| crystal | symmetry | system | functional | closest arsenic–oxygen distance, charge state +1 [Å] | arsenic displacement from the lattice site in the +1 charge state [Å] | closest arsenic–oxygen distance, charge state -1 [Å] | arsenic displacement from the lattice site in the -1 charge state [Å] |
|---|---|---|---|---|---|---|---|
| HfZrO4 | Cmmm | As on Hf's site | DD-RSH-CAM | 1.87 | 0.00 | 1.84 | 0.39 |